Formula, Space group, Case, Theory, Remark, Result
Rb3AuTe2, R-3c, 197Au Mössbauer spectrum, r2SCAN+rVV10, -, gold quadrupole splitting Δ -5.38 mm/s; Vzz at the Au nucleus -50.7 ×10²¹ V/m²; EFG asymmetry (Au) 0.00
triclinic As₂PtSi₃, No. 1, p-type transport, r2SCAN+SOC, "The undoped crystal's own electrons and holes change the coefficient by 10 μV/K or more up to 10¹⁸ per cm³ at 600 K and up to 10¹⁹ at 900 K, and the second set's often at heavier doping and lower temperature too. Those values, of which some even have their sign reversed, hang on the gap, and on giving electrons and holes the same relaxation time. r2SCAN usually makes a gap too narrow. HSE06 gives these bands a gap of 0.76 eV", Seebeck coefficient at 900 K and a carrier concentration of 1e+18 cm⁻³ -72 μV/K
YRhIr2B, P4/mmm, -, r2SCAN meta-GGA, -, Vzz at the Rh nucleus -0.85 ×10²¹ V/m²; Vzz at the Ir nucleus -14.8 ×10²¹ V/m²; EFG asymmetry (Ir) 0.35
monoclinic GePdS₃, No. 12, -, r2SCAN+SOC, "The undoped crystal's own electrons and holes change the coefficient by 10 μV/K or more up to 10¹⁸ per cm³ at 900 K, and the second set's often at heavier doping and lower temperature too. Those values hang on the gap, and on giving electrons and holes the same relaxation time. r2SCAN usually makes a gap too narrow. HSE06 gives these bands a gap of 2.22 eV", intrinsic conductivity per unit relaxation time (σ/τ) at T = 600 K 2e-05 ×10¹⁸ per Ω m s
tetragonal CdCu₂O₄, No. 88, "V_O⁰, in the oxygen-rich limit", r2SCAN meta-GGA, -, formation energy E_f 1.90 eV
rhombohedral Ir₂NiSc₄, No. 166, -, r2SCAN meta-GGA, -, absolute value of the nuclear quadrupole coupling constant of iridium 23.7 MHz; highest pure quadrupole resonance frequency of iridium 11.9 MHz
Al₀.₉Si₀.₁O₁.₅₅–4H-SiC interface, -, -, r2SCAN meta-GGA, a learned potential made the glass, density ρ of the insulating film 2.859 g/cm^3; ε_inf (insulator) 2.587
rosenhahnite (Ca₃H₂O₁₀Si₃), -, p-type transport, r2SCAN+SOC, "The holes are so heavy that they may hop rather than move in bands, which the calculation assumes", max. power factor/τ (T = 900 K) 5.4 ×10¹⁰ W/(m K² s)
monoclinic Mn₄O₉Ta₂, No. 9, -, r2SCAN meta-GGA, -, Weiss temperature -260 K
orthorhombic Sr2Ge, Pnma, electrons, r2SCAN+SOC, "The undoped crystal's own electrons and holes change the coefficient by 10 μV/K or more up to 10¹⁹ per cm³ at 900 K, and the second set's often at heavier doping and lower temperature too. Those values hang on the gap, and on giving electrons and holes the same relaxation time. r2SCAN usually makes a gap too narrow", Seebeck coefficient at room temperature and a carrier concentration of 1e+21 cm⁻³ -40 μV/K
WS2 on BiTeCl, -, -, r2SCAN+rVV10, "unreliable, as it has next to no gap", interface dipole potential step 0.003 eV
Ga3Al2P3S3, Pmm2, "O on P's site, site 2g at 0 0.17 0.24", HSE06 hybrid DFT, further charges may be stable, (+1/-1) thermodynamic transition level above the valence band edge 1.47 eV; (+1/-1) thermodynamic transition level below the conduction band edge 1.21 eV